a-In-Zn-O (cation ratio In:Zn = 1:3), Zn atom (bonded to 4 O at 1.97 to 2.01 Å), defect-free, quenched sample 2 by r²SCAN with semicore states (remark: such values missed their lab check; a learned potential made the glass) → quadrupole coupling C_Q of ⁶⁷Zn 12.5 MHz